First-principles data

| Compound | System | Method | Remark | Result |
|---|---|---|---|---|
| O vacancy decorated with 2 H near the interface of amorphous SiO2 on amorphous InGaZnO4 (model no. 2) | 3.2 Å deep in a-InGaZnO4, measured from interface 1 | HSE06 | one site in one model; the passivant doesn't stay bonded at the defect | total spin magnetisation in charge state +2 0.00 μB |
| thermal ALD of NbSi2 on Si-terminated NbSi2(10-12) from NbH3Cp2, then SiCl4, then H2 | doses: 10 Pa for 2 s then 100 Pa for 10 s then 100 Pa for 10 s, with 5 s purges | a mean-field microkinetic model on optB88-vdW//rev-vdW-DF2 (worse than guessing on published processes) | this model missed its lab check; the model has no sink for the precursor's carbon, so any that stays limits growth; saturation is unsure, as dense layers rebuild the surface; no growth of NbSi2, with solid SiC favoured; that may be false, as this functional puts deposition too far uphill | net Nb loading per cycle at T = 200 °C 0.00 atoms/nm²; net Si loading per cycle at T = 200 °C 0.00 atoms/nm² |
| diamond cubic silicon | (B_Si–N_Si) defect complex, most stable configuration of each charge state | HSE06 | - | thermodynamic transition level ε(0/-1) relative to the valence band maximum at a hydrostatic volumetric strain of -1.5% 0.946 eV; thermodynamic transition level ε(0/-1) relative to the valence band maximum at a hydrostatic volumetric strain of +1.5% 0.980 eV; charge transition level ε(0/-1) relative to the VBM at -2% biaxial strain in the (001) plane, most favorable defect orientation 0.833 eV; thermodynamic transition level (0/-1) relative to the valence band maximum, uniaxial stress along [110] giving -1% strain, energetically preferred orientation 0.879 eV; thermodynamic transition level (0/-1) relative to the valence band maximum, uniaxial stress along [110] giving +1% strain, energetically preferred orientation 0.927 eV |
| interstitial F at the Σ5 (210)[001] symmetric tilt grain boundary in fluorite NiSi2 | solute concentration at the boundary of 1 atom/1.30 nm² | r2SCAN | not checked against measurements; the cut leaves faces that lie above the crystal's plain ones | Δ(2γ_int) per solute atom in the Rice-Wang model, solute in the as-cleaved position (negative = embrittling) -1.56 eV; Δ(2γ_int), solute left at its as-cleaved site -0.19 J/m^2; free surface segregation energy of an interstitial solute relative to bulk NiSi2, solute left in place on cleaving (< 0 when bound) -3.70 eV |
| the gas-phase reaction Ti(CF3)Cl3 → TiCl3 + CF3 | - | a collision-limit estimate on CCSD(T)//PBE0-D3(BJ) | not checked against measurements | upper limit of log10 k∞ (k∞ in s⁻¹) at 200 °C -3.0; upper limit of log10 k∞ (k∞ in s⁻¹) at 300 °C 0.9; upper limit of log10 k∞ (k∞ in s⁻¹) at 400 °C 3.5 |
| free-standing InSe monolayer with an Hf adatom | - | r2SCAN+rVV10 | - | thermodynamically stable charge state with the Fermi level at mid-gap 0.00 e |
| molybdenum interstitial in amorphous Zn2SiO4 | average of the lowest-energy sites of the cells | r2SCAN | not checked against measurements; a learned potential made the glass; charge or spin leaves the guest in some cells; an electronic state is unsure | (0/1+) thermodynamic transition level above the valence band edge 2.60 eV |
| pair of neutral Ru and Te atoms in vacuum | most stable electronic state found within the spin-unrestricted approach | scalar-relativistic MP2 | unlike r2SCAN's | difference between the numbers of majority- and minority-spin electrons at 1.8 Å 0.00 |